Crystal & Symmetry & System & Theory & Remark & Substitution energy [eV] \\
\hline
ZrPdNiSn & F-43m, no. 216 & Hf(Zr), on 1 of 8 sublattice sites & HSE & doubtful: it includes the strain energy of another functional's geometry & 0.14 \\
WMoSe2Te2 & P-3m1, no. 164 & W-site vanadium, on 1 of 6 sublattice sites & mBEEF & doubtful: it includes the strain energy of another functional's geometry & -0.51 \\
Ba4N2F & R-3m & As substituting for N, 1 in 8 & r²SCAN & - & -0.29 \\
AgBC4N4 & P-43m, no. 215 & Se(N), on 1 of 16 sublattice sites & vdW-DF-cx & doubtful: it includes the strain energy of another functional's geometry & 3.05 \\
ZrTiSe3Te & P3m1, no. 156 & Hf(Ti), on 1 of 4 sublattice sites & PET-OMat-S (machine-learned potential) & doubtful: it includes the strain energy of another functional's geometry & -0.51 \\
Hf2NbS3Te3 & P3m1, no. 156 & Sb(Te) (site 2 of 3), on 1 of 12 sublattice sites & PET-OMAD-S (machine-learned potential) & doubtful: it includes the strain energy of another functional's geometry & 1.08 \\
Hf4NbS10 & C2/m, no. 12 & Sb(S) (site 3 of 5), on 1 of 30 sublattice sites & rVV10 & - & 2.61 \\
ZrNbAlC & P-3m1, no. 164 & Sn(Al), on 1 of 8 sublattice sites & PET-MAD-S 1.6 (machine-learned potential) & - & -0.30 \\
Hf2TiSiC4 & P3m1, no. 156 & Sc(Ti), on 1 of 4 sublattice sites & DFT-LDA & doubtful: it includes the strain energy of another functional's geometry & 1.15 \\
Mg2Cd3ZnS6 & P3m1, no. 156 & In(Cd) (site 1 of 3), on 1 of 12 sublattice sites & r²SCAN+rVV10 & - & 1.23 \\
Al6C3N2 & R-3m, no. 166 & S(C) (6-fold site), on 1 of 12 sublattice sites & r²SCAN & - & 1.69 \\
CaZnHf2N4 & Cmcm, no. 63 & Sc(Ca), on 1 of 4 sublattice sites & PET-MAD-S 1.6 (machine-learned potential) & - & -0.19 \\
WGeSi & P4mm, no. 99 & Ga(Si) (next to 1 Ge, 4 Si and 5 W), on 1 of 16 sublattice sites & PET-OMat-S (machine-learned potential) & - & 0.63 \\
Y4PtIn3 & P4/mmm & Ag substituting for Pt, 1 in 4 & PET-MAD-S 1.6 (machine-learned potential) & - & 1.93 \\
h-YInO3 & - & Ni(In), on 1 of 6 sublattice sites & HSE & doubtful: it includes the strain energy of another functional's geometry & 2.22 \\
BaO & P42/mnm, no. 136 & La(Ba), on 1 of 16 sublattice sites & PET-OMat-S (machine-learned potential) & - & -1.83 \\
Zr2Ni2Ag & P4/mbm, no. 127 & Cu(Ni), on 1 of 12 sublattice sites & r²SCAN & - & 0.50 \\
Sr2PtNiO6 & R-3, no. 148 & Ba(Sr), on 1 of 6 sublattice sites & r²SCAN & doubtful: the cell isn't fully relaxed & -0.23 \\
Nb2MoZn & P4/mmm, no. 123 & Ti(Nb), on 1 of 16 sublattice sites & r²SCAN+SOC & doubtful: it includes the strain energy of another functional's geometry & -0.42 \\
Ga2Al3P3Sb2 & Cm, no. 8 & Zn(Ga) (site 1 of 2), on 1 of 6 sublattice sites & PBEsol+D3(BJ) & doubtful: it includes the strain energy of another functional's geometry & 0.48 \\
CoIn8 & P31m, no. 157 & Mg(In) (next to 9 In), on 1 of 24 sublattice sites & HSE & - & 0.06 \\
M'-type LuTaO4 & - & Hf(Lu), on 1 of 4 sublattice sites & GAM & doubtful: it includes the strain energy of another functional's geometry & 2.48 \\
Sc4InC2S & P-6m2, no. 187 & Zn(In), on 1 of 4 sublattice sites & DFT-LDA & doubtful: it includes the strain energy of another functional's geometry & 1.04 \\
Zr3Ta2AlC2 & P3m1, no. 156 & Cd(Al), on 1 of 4 sublattice sites & HSE & - & 1.05 \\